First-principles data

Crystal & Symmetry & Case & Functional & Result \\
\hline
(10$\bar{1}$0)-oriented Ca$_{2}$MgRh$_{3}$ surface & No. 194 & slab thickness = 4.7 Å & BLYP & work function φ 1.79 eV \\
MoRh$_{2}$Ti$_{3}$ & No. 164 & - & PET-OMat-S (machine-learned potential) & bulk modulus B$_{0}$ 185 GPa \\